Relaxed structures from a DFT study of Zr on Zn's site in Zn4SeS3 (P-43m)

They can include metastable forms and reference structures, such as a clean host or a free molecule. Learned potentials proposed many of the starting structures, and made any amorphous part.

A periodic cell (S36Se12Zn47Zr, charge +2), relaxed in r2SCAN:
96
Lattice="5.4591 10.9182 5.4591 5.4591 5.4591 -10.9182 -5.4591 10.9182 -5.4591" pbc="T T T"
Zn 1.337 14.891 -12.233
Se 0.011 10.912 -10.913
S 2.746 13.639 -10.905
Se 0.009 16.384 -10.901
S 2.734 19.103 -10.905
Zn 3.97 9.605 -9.583
Zn 1.404 12.312 -9.516
Zn -1.415 14.962 -9.532
Zn 4.061 14.987 -9.5
Zn 1.409 17.777 -9.491
Zn 4.069 20.445 -9.498
S 2.721 10.93 -8.168
S 5.464 13.649 -8.191
S 0.015 13.665 -8.203
S 2.733 16.377 -8.184
S 5.458 19.099 -8.192
S 2.727 21.829 -8.188
S 5.46 24.543 -8.184
S 5.396 8.248 -8.132
Zn 1.387 9.504 -6.875
Zn -1.312 12.259 -6.946
Zn 4.072 12.336 -6.856
Zn 1.415 14.984 -6.853
Zn 6.848 14.977 -6.859
Zn 4.06 17.779 -6.857
Zn 1.39 20.424 -6.872
Zn 6.843 20.431 -6.875
Zn 3.975 6.798 -6.772
Zn 6.924 9.594 -6.775
Zn 4.047 23.201 -6.845
Se 0.007 5.452 -5.452
Se 0.017 10.926 -5.452
S 2.726 13.642 -5.466
S 8.191 13.649 -5.46
S -2.67 13.708 -5.525
Se 0.013 16.393 -5.469
Se 5.444 16.363 -5.469
S 2.721 19.102 -5.47
S 8.177 19.1 -5.456
S 2.718 8.205 -5.448
Se 5.451 10.932 -5.449
Zn 1.402 6.853 -4.059
Zn -1.313 9.431 -4.123
Zn 1.43 12.318 -4.052
Zn 4.049 14.966 -4.071
Zn 1.417 17.778 -4.054
Zn 6.82 17.761 -4.071
Zn 4.06 20.414 -4.087
Zn 4.066 9.524 -4.047
Zn 6.866 12.318 -4.045
Zr -4.025 12.359 -4.027
Zn 9.455 14.911 -3.986
Zn -1.313 15.056 -3.996
S 2.75 5.472 -2.741
S 0.015 8.179 -2.713
S 5.453 8.182 -2.736
S -2.674 10.857 -2.676
S 2.737 10.918 -2.728
S 0.015 13.645 -2.727
S 5.451 13.642 -2.74
S 2.733 16.37 -2.735
S 8.171 16.38 -2.727
S 0.001 19.108 -2.729
S 5.453 19.101 -2.736
S 2.735 21.839 -2.749
Zn 1.338 4.145 -1.491
Zn 1.478 20.369 -1.467
Zn -1.414 6.855 -1.415
Zn 4.063 6.877 -1.391
Zn 1.421 9.528 -1.4
Zn 4.065 12.319 -1.401
Zn 1.423 14.985 -1.392
Zn 6.834 14.955 -1.403
Zn 4.075 17.743 -1.416
Zn -1.377 17.783 -1.378
Zn -1.304 12.375 -1.307
Se 0.007 5.475 0.004
S 2.729 8.19 0.003
Se 0.021 10.898 0.02
Se 5.452 10.904 -0.017
S 2.729 13.639 -0.003
S 8.184 13.641 -0.009
Se 0.002 16.365 0
S 2.737 19.084 -0.001
Zn 1.409 6.877 1.408
Zn 4.062 9.518 1.387
Zn 1.411 12.322 1.41
Zn 6.85 12.301 1.36
Zn 4.046 14.973 1.38
Zn 1.401 17.749 1.399
S 2.737 5.471 2.735
S 2.735 10.907 2.733
S 5.464 13.641 2.715
S 2.732 16.367 2.73
Zn 4.002 12.373 4
Se 5.441 10.879 5.437

A periodic cell (S36Se12Zn47Zr, atomic moments summing to 1.3 μB), relaxed in r2SCAN:
96
Lattice="5.4591 10.9182 5.4591 5.4591 5.4591 -10.9182 -5.4591 10.9182 -5.4591" pbc="T T T"
Zn 1.404 14.921 -12.278
Se 0.011 10.933 -10.915
Se 5.473 10.899 -10.903
S 2.753 13.628 -10.893
Se 0.01 16.386 -10.931
S 2.726 19.118 -10.931
Zn 3.995 9.562 -9.514
Zn 1.411 12.324 -9.512
Zn -1.394 14.988 -9.535
Zn 4.066 14.989 -9.51
Zn 1.404 17.786 -9.523
Zn 4.054 20.448 -9.526
S 2.731 5.461 -8.183
S 0 8.198 -8.191
S -2.721 10.922 -8.186
S 2.704 10.949 -8.163
S 5.458 13.649 -8.189
S 0.031 13.675 -8.222
S 2.74 16.396 -8.191
S 5.46 19.12 -8.199
S 2.733 21.847 -8.185
S 5.456 24.567 -8.189
S 5.327 8.307 -8.071
Zn 1.384 9.529 -6.853
Zn -1.346 12.33 -6.913
Zn 1.411 14.995 -6.867
Zn 6.851 14.98 -6.859
Zn 4.069 17.792 -6.861
Zn 1.4 20.449 -6.86
Zn 6.852 20.445 -6.867
Zn 4.06 23.242 -6.854
Zn 4.004 6.866 -6.808
Zn 6.837 9.572 -6.818
Zn 4.053 12.341 -6.848
S -2.612 13.769 -5.593
S 2.728 2.738 -5.46
Se 0.003 5.473 -5.45
S -2.727 8.19 -5.463
S 8.168 13.635 -5.462
S 2.721 13.665 -5.452
Se 0.037 16.419 -5.477
Se 5.462 16.388 -5.457
S 2.741 19.125 -5.465
S 8.181 19.114 -5.466
S 2.698 8.214 -5.43
Se -0.012 10.928 -5.45
Se 5.441 10.959 -5.422
Zn 1.406 6.865 -4.05
Zn -1.356 9.462 -4.055
Zn 1.395 12.328 -4.054
Zn -1.361 15.034 -4.083
Zn 4.058 14.99 -4.06
Zn 9.489 14.955 -4.063
Zn 1.425 17.791 -4.064
Zn 6.867 17.782 -4.051
Zn 4.065 20.45 -4.066
Zn 4.052 9.536 -4.048
Zn 6.855 12.332 -4.034
Zr -4.016 12.374 -4.018
S 2.754 5.489 -2.755
S -2.719 5.468 -2.721
S 0.027 8.169 -2.706
S 5.466 8.206 -2.737
S 2.727 10.937 -2.719
S -0.015 13.658 -2.736
S 5.454 13.666 -2.719
S -2.725 16.372 -2.725
S 2.732 16.386 -2.728
S -0.002 19.094 -2.749
S -2.619 10.795 -2.619
Zn 1.402 4.104 -1.464
Zn -1.379 6.848 -1.379
Zn 4.069 6.883 -1.406
Zn 1.41 9.529 -1.391
Zn -1.365 12.316 -1.364
Zn 4.059 12.332 -1.39
Zn 1.39 14.985 -1.41
Zn 6.853 14.989 -1.395
Zn -1.396 17.781 -1.397
Zn 4.065 17.782 -1.401
Zn 1.399 20.414 -1.429
S 2.73 8.19 0.002
Se 0.026 10.92 0.027
Se 5.462 10.929 0.004
S 2.718 13.659 -0.001
Se 0.006 16.387 0.004
Zn 1.409 6.856 1.41
Zn 4.062 9.522 1.393
Zn 1.411 12.326 1.411
Zn 6.869 12.323 1.409
Zn 4.05 14.984 1.39
Zn 1.41 17.782 1.409
S 2.721 10.91 2.721
S 5.452 13.655 2.721
Zn 4.033 12.322 4.033
Se 5.392 10.854 5.391

A periodic cell (S36Se12Zn47Zr, charge -1, atomic moments summing to 0.7 μB), relaxed in r2SCAN:
96
Lattice="5.4591 10.9182 5.4591 5.4591 5.4591 -10.9182 -5.4591 10.9182 -5.4591" pbc="T T T"
Zr 1.513 17.89 -14.676
Zn 3.621 18.17 -12.657
Zn 1.865 19.951 -12.702
Zn 1.386 14.869 -12.266
Se 0.016 10.927 -10.921
S 2.758 13.605 -10.895
Se 0.031 16.389 -10.941
Se 5.461 21.823 -10.91
S 2.766 19.146 -10.627
Zn 3.938 9.568 -9.602
Zn 4.131 15.03 -9.591
Zn 1.416 12.317 -9.503
Zn -1.363 14.992 -9.528
Zn 1.403 17.768 -9.447
Zn 4.101 20.486 -9.386
S 2.713 10.934 -8.18
S 5.448 13.646 -8.22
S 0.028 13.66 -8.203
S 2.752 16.335 -8.19
S 5.502 19.079 -8.174
S 5.444 24.54 -8.193
S 5.151 8.254 -8.139
S 2.714 21.888 -8.147
Zn 1.4 9.509 -6.877
Zn -1.367 12.3 -6.922
Zn 6.852 14.951 -6.888
Zn 4.062 17.76 -6.888
Zn 1.391 20.43 -6.882
Zn 6.85 20.43 -6.88
Zn 3.934 6.788 -6.811
Zn 4.15 12.251 -6.83
Zn 1.446 14.959 -6.846
Zn 4.047 23.251 -6.832
Se 5.597 10.777 -5.61
S -2.639 13.704 -5.551
Se 0.004 10.907 -5.479
S 2.762 13.601 -5.484
S 8.174 13.636 -5.468
Se 5.45 16.349 -5.478
Se 0.036 16.399 -5.503
S 2.741 19.105 -5.485
S 8.154 19.076 -5.503
S 2.728 2.747 -5.442
S 2.695 8.185 -5.441
Zn -1.312 9.36 -4.159
Zn 1.405 6.822 -4.068
Zn 4.135 9.559 -4.139
Zn 6.808 12.237 -4.139
Zn 1.435 12.301 -4.061
Zn 4.051 14.946 -4.079
Zn -1.351 15.005 -4.063
Zn 9.508 14.953 -4.082
Zn 6.848 17.741 -4.082
Zn 1.415 17.777 -4.08
Zn 4.066 20.425 -4.093
S 2.752 10.883 -2.758
S 5.446 13.597 -2.765
S 0.088 13.68 -2.777
S 2.742 16.369 -2.758
S -2.666 16.453 -2.771
S 0.014 19.108 -2.751
S 5.472 19.099 -2.758
S 2.738 21.819 -2.751
S 2.754 5.46 -2.744
S 0.04 8.137 -2.727
S 5.43 8.192 -2.724
S -2.625 10.605 -2.718
S 8.15 16.324 -2.743
Zn 1.405 4.065 -1.449
Zn -1.392 6.84 -1.415
Zn 4.049 6.886 -1.391
Zn 1.353 9.584 -1.375
Zn 4.042 12.295 -1.418
Zn 6.819 14.915 -1.431
Zn 1.422 14.973 -1.398
Zn 4.083 17.745 -1.449
Zn -1.381 17.792 -1.391
Zn 1.391 20.431 -1.422
Se -0.127 11.037 -0.154
S 2.727 19.053 -0.068
Se 0.01 5.439 -0.007
S 2.7 8.208 -0.02
Se 5.458 10.913 -0.004
S 2.731 13.631 -0.003
Se 5.459 16.349 -0.019
Zn 1.332 12.255 1.319
Zn 1.409 6.867 1.404
Zn 4.044 9.505 1.384
Zn 6.862 12.308 1.396
Zn 4.047 14.958 1.386
Zn 1.4 17.764 1.381
S 2.701 10.906 2.695
S 5.455 13.636 2.724
S 2.732 16.369 2.717
Zn 4.042 12.286 4.027
Se 5.452 10.908 5.45

A periodic cell (S36Se12Zn47Zr, charge +1, atomic moments summing to 0.7 μB), relaxed in r2SCAN:
96
Lattice="5.4591 10.9182 5.4591 5.4591 5.4591 -10.9182 -5.4591 10.9182 -5.4591" pbc="T T T"
Zr 1.457 17.808 -14.916
S 2.743 21.853 -13.632
Zn 1.37 14.89 -12.248
Se 0.006 10.913 -10.914
S 2.753 13.624 -10.889
Se 0.002 16.38 -10.919
S 2.733 19.113 -10.912
Se 5.433 27.222 -10.94
Zn 3.982 9.582 -9.546
Zn 1.398 12.315 -9.51
Zn -1.408 14.972 -9.533
Zn 4.066 14.989 -9.505
Zn 1.405 17.776 -9.509
Zn 4.067 20.449 -9.509
Zn 6.869 23.232 -9.507
S -2.726 10.919 -8.194
S 2.709 10.942 -8.164
S 0.012 13.666 -8.201
S 5.465 13.652 -8.187
S 2.739 16.39 -8.186
S 8.195 16.374 -8.18
S 5.46 19.107 -8.189
S 2.724 21.833 -8.187
S 5.449 24.545 -8.177
S 5.369 8.303 -8.112
Zn 1.384 9.513 -6.867
Zn -1.354 12.298 -6.916
Zn 4.059 12.346 -6.854
Zn 1.409 14.995 -6.861
Zn 6.853 14.979 -6.853
Zn 9.498 17.79 -6.877
Zn 1.39 20.434 -6.865
Zn 6.849 20.435 -6.868
Zn 3.999 6.836 -6.814
Zn 6.881 9.588 -6.79
Zn 4.069 17.784 -6.849
Zn 4.046 23.211 -6.845
Se 0.003 5.454 -5.451
Se 0 10.922 -5.456
S 8.181 13.643 -5.453
S 2.717 13.655 -5.459
S -2.649 13.76 -5.54
Se 0.027 16.416 -5.473
Se 5.459 16.377 -5.456
S 2.731 19.116 -5.466
S 8.184 19.102 -5.463
S 2.715 8.204 -5.449
Se 5.444 10.953 -5.434
Zn 1.408 6.853 -4.059
Zn -1.327 9.429 -4.092
Zn 4.055 9.531 -4.054
Zn 1.409 12.318 -4.053
Zn 4.053 14.977 -4.068
Zn 1.423 17.788 -4.057
Zn 6.853 17.776 -4.056
Zn 4.06 20.431 -4.074
Zn 6.859 12.327 -4.035
Zn 9.479 14.937 -4.024
Zn -1.33 15.051 -4.038
S -2.727 5.455 -2.725
S 2.753 5.481 -2.746
S 0.029 8.163 -2.705
S 5.458 8.195 -2.742
S 2.732 10.928 -2.722
S 0.007 13.658 -2.726
S 5.451 13.656 -2.726
S 2.732 16.375 -2.733
S 8.179 16.376 -2.726
S 0.006 19.104 -2.734
S 5.454 19.104 -2.733
S -2.641 10.783 -2.648
Zn 1.373 4.117 -1.472
Zn -1.395 6.842 -1.395
Zn 4.064 6.886 -1.4
Zn 1.414 9.527 -1.392
Zn 4.066 12.322 -1.39
Zn 1.413 14.992 -1.389
Zn 6.843 14.97 -1.397
Zn -1.377 17.789 -1.376
Zn 4.073 17.752 -1.41
Zn 1.435 20.398 -1.437
Zn -1.344 12.351 -1.346
Se 0.008 5.461 0.007
S 2.732 8.193 0.007
Se 0.02 10.917 0.019
Se 5.463 10.918 0.002
S 2.729 13.647 0.002
S 8.184 13.644 -0.003
Se 0.01 16.38 0.011
S 2.739 19.086 -0.009
Zn 1.409 6.865 1.409
Zn 4.065 9.522 1.397
Zn 1.412 12.324 1.414
Zn 6.861 12.316 1.398
Zn 4.048 14.975 1.391
S 5.454 13.643 2.728

A periodic cell (S18Se6Zn23Zr, charge -1, atomic moments summing to 0.7 μB), relaxed in r2SCAN with forces of up to 0.22 eV/Å left:
48
Lattice="-5.4591 -5.4591 5.4591 -5.4591 5.4591 5.4591 -5.4591 0 -10.9182" pbc="T T T"
Zn -6.872 -1.376 -9.497
Zn -6.896 1.317 -6.777
S -8.053 -2.693 -5.704
S -8.21 2.747 -5.493
Se -5.533 -0.077 -5.36
Se -10.911 -0.009 -5.431
Zn -9.5 1.451 -4.06
Zn -4.09 1.336 -4.04
Zr -9.284 -3.909 -3.81
Zn -7.146 -1.65 -3.781
S -10.911 2.752 -2.755
S -11.168 -2.68 -2.686
S -2.728 -0.014 -2.695
S -8.163 0.198 -2.692
Zn -8.948 -1.934 -1.88
Zn -7.036 -3.867 -1.511
Zn -12.192 1.281 -1.467
Zn -4.033 -1.403 -1.364
Zn -6.838 1.497 -1.361
Zn -9.59 4.005 -1.282
Se -10.796 -0.107 -0.114
Se -5.472 0.003 0.007
S -8.183 2.736 0.071
S -8.172 -2.728 0.212
Zn -12.176 -1.468 1.278
Zn -9.546 1.326 1.355
Zn -4.094 1.422 1.393
Zn -6.849 4.109 1.398
Zn -6.848 -1.357 1.477
S -10.867 -2.73 2.744
S -2.767 0.024 2.712
S -10.802 2.711 2.744
S -5.469 2.758 2.741
S -5.464 -2.726 2.753
S -13.507 -0.272 2.814
S -8.173 0.036 2.778
Zn -4.083 -1.368 4.016
Zn -6.889 -4.048 4.053
Zn -9.568 -1.325 4.066
Zn -6.845 1.423 4.092
S -8.255 -2.722 5.415
Se -10.991 0.077 5.422
Se -5.487 -5.43 5.473
S -8.175 2.734 5.5
Zn -6.974 -1.38 6.798
Zn -9.568 1.404 6.841
S -8.229 0.015 8.154
Zn -9.53 -1.362 9.517

A periodic cell (S18Se6Zn23Zr, charge -1, atomic moments summing to 0.7 μB), relaxed in r2SCAN with forces of up to 0.22 eV/Å left:
48
Lattice="-5.4591 -5.4591 5.4591 -5.4591 5.4591 5.4591 -5.4591 0 -10.9182" pbc="T T T"
Zn -6.923 1.353 -6.793
S -8.093 -2.648 -5.717
S -8.24 2.797 -5.516
Se -5.576 -0.032 -5.378
Zn -4.127 1.367 -4.076
Zn -9.53 1.493 -4.08
Zr -9.295 -3.878 -3.809
Zn -7.276 -1.767 -3.649
S -10.932 2.804 -2.769
S -11.207 -2.623 -2.708
S -2.736 0.043 -2.729
S -8.186 0.231 -2.727
Zn -9.11 -1.811 -1.81
Zn -7.047 -3.794 -1.55
Zn -12.234 1.343 -1.494
Zn -4.037 -1.342 -1.394
Zn -6.863 1.54 -1.401
Zn -9.628 4.059 -1.279
Se -10.822 -0.05 -0.141
Se -5.485 0.058 -0.025
S -8.187 2.786 0.042
S -8.204 -2.69 0.173
Zn -12.198 -1.424 1.251
Zn -9.546 1.372 1.322
Zn -6.878 -1.303 1.43
Zn -1.412 -1.32 1.388
Zn -4.106 1.477 1.369
Zn -6.854 4.165 1.369
S -10.891 -2.683 2.712
S -5.493 -2.671 2.704
S -8.191 0.078 2.747
S -2.781 0.069 2.677
S -10.78 2.752 2.726
S -5.488 2.805 2.709
S -13.534 -0.23 2.805
Zn -6.905 -3.991 4.018
Zn -9.582 -1.292 4.033
Zn -4.093 -1.339 3.977
Zn -6.868 1.476 4.058
Se -5.491 -5.371 5.435
S -8.265 -2.671 5.391
Se -5.462 0.044 5.438
Se -11.007 0.12 5.372
S -8.186 2.792 5.472
Zn -6.989 -1.309 6.763
Zn -9.601 1.461 6.79
S -8.261 0.077 8.116
Zn -9.553 -1.311 9.478

A periodic cell (S18Se6Zn23Zr, charge +2), relaxed in HSE06:
48
Lattice="-5.4591 -5.4591 5.4591 -5.4591 5.4591 5.4591 -5.4591 0 -10.9182" pbc="T T T"
Zn -6.937 1.337 -6.796
S -8.137 -2.672 -5.517
Se -5.442 0.012 -5.469
S -8.2 2.733 -5.454
Zn -9.518 1.387 -4.061
Zr -9.486 -4.038 -4.04
Zn -6.779 -1.326 -3.989
S -10.966 -2.681 -2.686
S -8.187 0.012 -2.728
S -2.726 -0.011 -2.727
S -10.908 2.735 -2.745
S -5.444 2.71 -2.719
Zn -12.248 1.337 -1.479
Zn -4.056 -1.386 -1.387
Zn -6.844 1.399 -1.384
Zn -6.772 -3.996 -1.318
Zn -9.448 -1.332 -1.324
Zn -9.557 3.971 -1.318
S -8.188 -2.735 0.011
Se -10.918 0.014 0.015
Se -5.463 -0.009 -0.003
S -8.171 2.714 0.016
Zn -9.504 -4.065 1.418
Zn -12.232 -1.485 1.355
Zn -1.468 -1.459 1.443
Zn -6.862 -1.38 1.399
Zn -9.49 1.397 1.42
Zn -4.097 1.406 1.379
Zn -6.857 4.065 1.405
S -5.464 -2.738 2.711
S -8.183 -0.003 2.736
S -2.738 0.011 2.707
S -10.902 2.729 2.729
S -5.468 2.727 2.731
S -13.595 -0.057 2.779
Zn -6.929 -3.994 3.991
Zn -9.517 -1.39 4.044
Zn -4.138 -1.336 3.976
Zn -4.017 3.999 3.991
Zn -6.865 1.399 4.053
Se -5.496 5.428 5.421
S -8.206 -2.736 5.455
Se -10.911 -0.024 5.462
Se -5.457 0.008 5.458
S -8.187 2.727 5.45
Zn -6.939 -1.335 6.779
Zn -9.533 1.406 6.827
S -8.207 0.011 8.181

A periodic cell (S18Se6Zn23Zr, charge +1, net moment 1 μB), relaxed in HSE06 with forces of up to 0.16 eV/Å left:
48
Lattice="-5.4591 -5.4591 5.4591 -5.4591 5.4591 5.4591 -5.4591 0 -10.9182" pbc="T T T"
Zn -6.905 1.379 -6.837
S -8.12 -2.61 -5.537
Se -5.424 0.03 -5.488
S -8.198 2.723 -5.46
Zn -9.52 1.39 -4.063
Zr -9.452 -4.034 -3.997
Zn -6.797 -1.322 -4.044
S -5.464 -2.72 -2.734
S -10.995 -2.611 -2.67
S -8.183 0.014 -2.729
S -2.719 -0.015 -2.726
S -10.917 2.725 -2.743
S -5.426 2.69 -2.723
Zn -6.804 -4.034 -1.355
Zn -4.061 -1.396 -1.395
Zn -12.29 1.38 -1.444
Zn -6.846 1.394 -1.389
Zn -9.494 -1.332 -1.345
Zn -9.539 3.972 -1.336
S -8.186 -2.726 -0.011
Se -10.934 0.024 0.025
Se -5.458 -0.01 -0.001
S -8.177 2.696 0.028
Zn -9.481 -4.069 1.402
Zn -12.242 -1.492 1.372
Zn -6.864 -1.388 1.395
Zn -9.514 1.396 1.43
Zn -4.074 1.406 1.374
Zn -6.857 4.051 1.404
S -5.472 -2.728 2.723
S -8.19 -0.008 2.733
S -2.727 0.019 2.699
S -5.463 2.712 2.719
S -13.553 -0.14 2.81
Zn -6.89 -4.032 4.031
Zn -9.515 -1.401 4.049
Zn -4.1 -1.34 3.99
Zn -4.05 4.018 4.015
Zn -6.868 1.399 4.052
S -8.207 2.711 5.449
Se -5.504 5.388 5.422
S -8.192 -2.727 5.453
Se -10.913 -0.022 5.463
Se -5.465 0.009 5.452
Zn -6.929 -1.332 6.821
Zn -9.547 1.406 6.848
Zn -6.911 4.012 6.868
S -8.222 0.026 8.195

A periodic cell (S18Se6Zn23Zr, net moment 2 μB), relaxed in HSE06 with forces of up to 0.11 eV/Å left:
48
Lattice="-5.4591 -5.4591 5.4591 -5.4591 5.4591 5.4591 -5.4591 0 -10.9182" pbc="T T T"
Zn -6.905 1.408 -6.836
S -8.093 -2.61 -5.576
Se -5.429 0.026 -5.495
S -8.209 2.732 -5.44
Zn -6.818 -1.348 -4.078
Zn -9.522 1.386 -4.063
Zr -9.463 -4.014 -4.006
S -2.736 -0.017 -2.751
S -10.899 2.735 -2.755
S -5.475 -2.72 -2.725
S -8.19 -0.005 -2.732
S -5.426 2.689 -2.723
S -11.029 -2.611 -2.632
Zn -6.819 -4.069 -1.358
Zn -4.061 -1.402 -1.404
Zn -9.533 -1.348 -1.357
Zn -12.285 1.409 -1.439
Zn -6.857 1.386 -1.4
Zn -9.508 3.999 -1.36
S -8.182 -2.72 -0.014
Se -10.942 0.028 0.036
Se -5.457 -0.009 -0.007
S -8.181 2.684 0.03
Zn -9.493 -4.065 1.379
Zn -12.275 -1.458 1.408
Zn -6.866 -1.389 1.394
Zn -9.53 1.397 1.436
Zn -4.055 1.403 1.365
Zn -6.854 4.041 1.401
S -5.475 -2.718 2.725
S -8.192 -0.005 2.737
S -2.717 0.024 2.69
S -5.457 2.697 2.712
S -13.535 -0.124 2.841
Zn -6.881 -4.065 4.03
Zn -4.064 -1.351 3.999
Zn -4.069 4.03 4.035
Zn -9.519 -1.405 4.058
Zn -6.857 1.39 4.063
S -8.181 -2.725 5.446
Se -5.518 5.401 5.393
Se -10.898 -0.02 5.487
Se -5.46 -0.008 5.456
S -8.21 2.707 5.45
Zn -6.879 4.033 6.842
Zn -6.91 -1.353 6.855
Zn -9.535 1.408 6.874
S -8.213 0.025 8.206

A periodic cell (S18Se6Zn23Zr, charge -1, net moment 1 μB), relaxed in HSE06:
48
Lattice="-5.4591 -5.4591 5.4591 -5.4591 5.4591 5.4591 -5.4591 0 -10.9182" pbc="T T T"
Zn -9.522 -1.436 -6.838
Zn -6.96 1.33 -6.85
S -8.077 -2.703 -5.508
Se -5.384 0.041 -5.536
S -8.254 2.684 -5.499
Zn -6.773 -1.358 -4.084
Zn -9.543 1.385 -4.043
Zr -9.392 -3.979 -3.744
S -8.135 0.048 -2.785
S -11.235 -2.647 -2.735
S -2.729 -0.068 -2.696
S -10.964 2.68 -2.724
S -5.452 2.672 -2.721
Zn -9.094 -1.892 -1.772
Zn -7.316 -3.667 -1.744
Zn -4.07 -1.448 -1.377
Zn -12.278 1.267 -1.391
Zn -6.87 1.394 -1.387
Zn -9.528 3.921 -1.369
Se -10.778 -0.171 -0.175
Se -5.485 -0.041 0.018
Se -0.038 -0.021 0.023
S -8.194 2.665 0.046
S -8.137 -2.683 0.297
Zn -12.172 -1.534 1.223
Zn -9.584 1.283 1.348
Zn -6.844 4.097 1.334
Zn -4.104 1.385 1.386
Zn -9.477 -4.094 1.464
Zn -6.835 -1.346 1.572
S -13.524 -0.345 2.717
S -2.786 -0.044 2.712
S -10.85 2.731 2.674
S -5.496 2.725 2.707
S -5.458 -2.765 2.807
S -8.232 0.032 2.804
Zn -4.111 4.049 4.041
Zn -6.913 -4.083 4.074
Zn -9.653 -1.338 4.083
Zn -6.887 1.428 4.077
Se -11.106 0.119 5.326
S -8.296 -2.735 5.408
Se -5.485 -0.013 5.455
S -8.23 2.692 5.502
Zn -7.045 -1.334 6.763
Zn -9.667 1.349 6.803
Zn -6.892 4.02 6.864
S -8.293 0.024 8.174

A periodic cell (S18Se6Zn23Zr, charge -2, net moment 2 μB), relaxed in HSE06:
48
Lattice="-5.4591 -5.4591 5.4591 -5.4591 5.4591 5.4591 -5.4591 0 -10.9182" pbc="T T T"
Zn -6.828 -1.376 -9.503
Zn -6.88 1.303 -6.761
S -8.057 -2.658 -5.728
S -8.21 2.738 -5.483
Se -10.892 -5.421 -5.44
Se -10.894 -0.011 -5.445
Se -5.557 -0.111 -5.341
Zn -4.093 1.319 -4.07
Zn -9.505 1.454 -4.052
Zr -9.293 -3.84 -3.841
Zn -7.241 -1.792 -3.672
S -2.689 0.003 -2.706
S -8.15 0.2 -2.7
S -10.92 2.732 -2.735
S -11.197 -2.649 -2.634
Zn -7.267 -3.678 -1.799
Zn -9.151 -1.786 -1.789
Zn -3.983 -1.386 -1.365
Zn -12.22 1.284 -1.441
Zn -6.824 1.506 -1.368
Zn -9.576 4.016 -1.283
Se -10.793 -0.113 -0.101
Se -5.454 0.005 0.002
S -8.164 2.726 0.08
S -8.187 -2.726 0.192
Zn -12.215 -1.443 1.324
Zn -9.534 1.33 1.369
Zn -4.067 1.431 1.376
Zn -6.804 4.131 1.363
Zn -6.857 -1.367 1.452
S -10.852 -2.732 2.734
S -5.457 -2.726 2.724
S -2.743 0.028 2.686
S -5.454 2.748 2.727
S -13.551 -0.285 2.825
S -8.161 0.025 2.778
S -10.718 2.732 2.759
Zn -4.062 -1.373 3.983
Zn -6.849 -4.048 4.064
Zn -9.584 -1.311 4.082
Zn -6.835 1.421 4.084
S -8.229 -2.708 5.408
Se -11.032 0.12 5.354
S -8.15 2.732 5.509
Zn -6.958 -1.368 6.819
Zn -9.592 1.376 6.795
S -8.243 0.027 8.151
Zn -9.524 -1.375 9.515

A periodic cell (S18Se6Zn23Zr, charge -4), relaxed in HSE06:
48
Lattice="-5.4591 -5.4591 5.4591 -5.4591 5.4591 5.4591 -5.4591 0 -10.9182" pbc="T T T"
Zn -6.918 1.236 -6.783
S -8.064 -2.727 -5.848
S -8.246 2.687 -5.519
Se -10.816 -5.35 -5.361
Se -10.876 -0.056 -5.42
Se -5.569 -0.135 -5.328
Zn -4.064 1.333 -4.103
Zn -9.463 1.42 -4.005
Zn -12.22 4.11 -4.019
Zr -9.193 -3.691 -3.734
Zn -7.3 -1.79 -3.66
S -11.378 -2.734 -2.701
S -2.653 0.031 -2.681
S -10.934 2.675 -2.737
S -8.07 0.319 -2.616
Zn -7.321 -3.642 -1.843
Zn -9.195 -1.803 -1.839
Zn -12.263 1.209 -1.489
Zn -15.003 -1.352 -1.367
Zn -3.907 -1.373 -1.333
Zn -6.774 1.619 -1.336
Zn -9.6 3.999 -1.308
Se -10.791 -0.136 -0.126
Se -5.439 0.024 0.013
S -8.167 2.759 0.116
S -8.138 -2.682 0.277
Zn -12.261 -1.466 1.273
Zn -9.568 1.354 1.38
Zn -4.051 1.439 1.382
Zn -6.807 4.152 1.379
Zn -6.852 -1.335 1.501
S -10.826 -2.697 2.691
S -5.465 -2.74 2.712
S -2.787 -0.025 2.665
S -5.453 2.757 2.741
S -13.609 -0.398 2.759
S -8.143 0.079 2.801
S -10.615 2.767 2.826
Zn -4.071 -1.436 3.98
Zn -9.596 -1.274 4.03
Zn -6.799 -4.06 4.095
Zn -6.801 1.418 4.134
S -8.285 -2.726 5.327
Se -11.051 0.126 5.33
S -8.096 2.747 5.559
Zn -7.018 -1.433 6.765
Zn -9.603 1.386 6.773
S -8.293 -0.024 8.089

A periodic cell (S18Se6Zn23Zr, charge -3, net moment 1 μB), relaxed in HSE06:
48
Lattice="-5.4591 -5.4591 5.4591 -5.4591 5.4591 5.4591 -5.4591 0 -10.9182" pbc="T T T"
Zn -6.765 -1.34 -9.496
Zn -6.843 1.314 -6.799
S -8.04 -2.678 -5.854
Se -10.871 -0.02 -5.461
S -8.21 2.709 -5.508
Se -10.824 -5.365 -5.41
Se -5.552 -0.11 -5.345
Zn -4.089 1.315 -4.05
Zn -9.467 1.422 -4.038
Zr -9.204 -3.744 -3.802
Zn -7.256 -1.827 -3.668
S -11.233 -2.626 -2.699
S -2.683 -0.004 -2.671
S -10.887 2.724 -2.75
S -8.153 0.193 -2.645
Zn -7.355 -3.67 -1.748
Zn -9.159 -1.879 -1.738
Zn -12.219 1.258 -1.492
Zn -14.975 -1.356 -1.391
Zn -3.971 -1.39 -1.327
Zn -6.847 1.521 -1.35
Zn -9.559 4.04 -1.306
Se -10.786 -0.114 -0.109
Se -5.461 0.019 0.025
S -8.178 2.747 0.103
S -8.156 -2.695 0.328
Zn -12.223 -1.46 1.291
Zn -9.576 1.359 1.389
Zn -4.062 1.448 1.373
Zn -6.811 4.139 1.382
Zn -6.853 -1.318 1.532
S -10.872 -2.736 2.737
S -5.455 -2.721 2.728
S -2.729 0.045 2.66
S -5.45 2.76 2.739
S -13.535 -0.305 2.78
S -8.176 0.077 2.816
S -10.709 2.727 2.838
Zn -4.037 -1.379 3.949
Zn -6.821 -4.058 4.073
Zn -9.615 -1.296 4.062
Zn -6.823 1.441 4.117
S -8.262 -2.718 5.354
Se -11.046 0.128 5.365
S -8.117 2.757 5.551
Zn -6.984 -1.388 6.752
Zn -9.591 1.391 6.798
S -8.249 0.001 8.105
